La3B2N5 [P21/c] | r²SCAN | shear modulus: 71 GPa | Young's modulus: 180 GPa
Sc4AsS3 [Cmmm], spin-orbit: if heavy | r²SCAN | resistivity at 300 K of a square wire 8 nm wide in r2SCAN, with any correction for spin-orbit coupling: 35.3 μΩ cm
BeCu2GeS4 [I-42m], gap: HSE06, wavelength: 589, thickness: 500 | r²SCAN with independent particles and HSE06's gap, at long wavelengths | long-wave refractive index by independent particles: 2.609 | long-wave birefringence by independent particles: 0.134
Sn2Rb2O3 [Pnma] | r²SCAN+rVV10 | formation energy: -1.60 eV per atom
AlSiP [R3m], temperature: 300, mass of: P, mass: 74.9 | Boltzmann equation in r²SCAN, with P's mass set to 74.9 | mean lattice thermal conductivity at 300 K by the Boltzmann equation in r2SCAN, with one element's mass changed: 67.01 W/(m K) | lattice thermal conductivity in its best direction at 300 K by the Boltzmann equation in r2SCAN, with one element's mass changed: 76.80 W/(m K) | lattice thermal conductivity in its worst direction at 300 K by the Boltzmann equation in r2SCAN, with one element's mass changed: 47.42 W/(m K) | ratio of the best direction's lattice thermal conductivity to the worst's at 300 K by the Boltzmann equation in r2SCAN, with one element's mass changed: 1.62 | mean lattice thermal conductivity with one isotope of each element at 300 K by the Boltzmann equation in r2SCAN, with one element's mass changed: 67.78 W/(m K) | mean width of the phonons, as a share of their frequency, at 300 K by the Boltzmann equation in r2SCAN, with one element's mass changed: 0.31 %
Hf2CSb [P63/mmc] | r²SCAN | volume: 17.3 Å³ per atom
CuGaTeS [Cc], (010) surface | r²SCAN+rVV10 | ionization energy: 5.20 eV
wolframite-type MnMoO4 [P2/c], gap: HSE06, wavelength: 365, thickness: 500 | r²SCAN+U with independent particles and HSE06's gap, where absorption reaches 1 per μm (remark: by direct transitions alone, 0.16 eV above the indirect gap) | photon energy at which absorption reaches 1 per μm: 2.69 eV
La2O [R-3m] | rev-vdW-DF2 (remark: the magnetic order is undecided) | magnetic moment: 0.00 μB per atom
NiPtF6 [R-3] | r²SCAN | density: 6.42 g/cm³ | energy above competing phases: -86 meV/atom | cohesive energy: 3.78 eV/atom; vs measured: density = 6.35 g/cm³ (LiSbF6 type, powder)
GdKTe2 [R-3m] | r²SCAN (remark: without scattering by spins) | lattice thermal conductivity along a at 300 K by the Boltzmann equation in r2SCAN: 3.38 W/(m K) | lattice thermal conductivity along b at 300 K by the Boltzmann equation in r2SCAN: 3.38 W/(m K) | lattice thermal conductivity along c at 300 K by the Boltzmann equation in r2SCAN: 1.60 W/(m K) | mean lattice thermal conductivity with one isotope of each element at 300 K by the Boltzmann equation in r2SCAN: 2.84 W/(m K) | lattice thermal conductivity in its best direction at 300 K by the Boltzmann equation in r2SCAN: 3.38 W/(m K)
Zn2AgBO4 [I-42m] | r²SCAN | volume: 10.4 Å³ per atom
Sn4GeTe4Se [R3m] | r²SCANh | calculated band gap: 0.54 eV
calcium sulfate [P6222] | r²SCAN | density: 2.55 g/cm³ | energy above competing phases: 13 meV/atom | cohesive energy: 5.11 eV/atom; vs measured: density = 2.61 g/cm³ (γ); CaSO4 (Cmcm): cohesive energy = 2887.8 kJ/mol (298 K, standard enthalpy of atomisation)
Al5Ti2Hf [I4/mmm] | r²SCAN | density: 5.18 g/cm³ | energy above competing phases: 16 meV/atom | cohesive energy: 4.69 eV/atom | states at Fermi level: 0.53 per eV per atom
Mg4Nb2O9 [P-3c1] | harmonic phonons in HSE06 (as a correction to r²SCAN's) | mean phonon frequency by HSE06: 392 cm⁻¹ | zero-point energy by HSE06: 73.0 meV per atom | lowest phonon among the waves that double the cell (negative if imaginary) by HSE06: 47 cm⁻¹ | top of the phonon spectrum by HSE06: 825 cm⁻¹ | root-mean-square displacement of O along one axis at 0 K by HSE06: 0.0533 Å | mean force constant of O by HSE06: 227 N/m
Fe9Ti2Y [P4/mbm], double counting: fixed, bands: r2scan, kelvin: 600 | r²SCAN+DMFT at 600 K with a fixed double counting | resistivity's change with a tenth of the assumed scattering rate: 12 % | paramagnet's power factor at 600 K by DMFT: 0.0 μW/(cm K²) | paramagnet's electronic thermal conductivity at 600 K by DMFT: 13.1 W/(m K)
V4Mn5O12 [C2/c] | r²SCAN+U | density: 4.70 g/cm³
Y4SrSe5 [R-3m] | r²SCAN | root-mean-square Fermi velocity: 5.94 10⁵ m/s
NiSc2As [Amm2] | r²SCAN+rVV10 | shear modulus: 67 GPa | Young's modulus: 168 GPa
stannous fluoride [P41212] | HSE06 | magnetic moment: 0.00 μB per atom
La4Rh3Au [Pmm2] | r²SCAN | shear modulus: 16 GPa | Young's modulus: 45 GPa
RhTlTe2 [R-3m] | r²SCAN+rVV10 | volume: 26.3 Å³ per atom
Sm2Rh3Ge [R-3m] | r²SCAN | volume: 18.1 Å³ per atom
PaInO4 [I41/amd] | r²SCAN | volume: 12.4 Å³ per atom
CdTe [P63mc] | HSE06 | calculated least direct gap: 1.51 eV | density: 5.64 g/cm³ | energy above competing phases: -355 meV/atom; vs measured: CdTe (F-43m): band gap = 1.44 eV (298 K); CdTe (cubic, F-43m): density = 5.86 g/cm³
NaLi2AsO4 [Pmn21] | G₀W₀@r²SCAN | lifetime of electrons 15 eV above the conduction bottom by G0W0: 6.02 fs
CuSbTe2 [Pnma] | HSE06 | calculated band gap: 0.77 eV
MgCd2ZnS4 [I-4] | HSE06 | calculated least direct gap: 2.94 eV | calculated band gap with spin-orbit coupling: 2.93 eV
AlAu [P21/m] | GGA-PBEsol | shear modulus: 40 GPa | Young's modulus: 108 GPa
Al3LuC3 [P63/mmc] | strained cells' stresses (r²SCAN+rVV10) | longitudinal modulus, as AMSET was given it: 380 GPa
GaCdAgTe3 [Cc] | r²SCAN+rVV10 | formation energy: -0.36 eV per atom